Computed values

rock-salt YN in Fm-3m, (110) surface, 8.7 Å film by DFT (PBE) => γ_surf 2.29 J m⁻²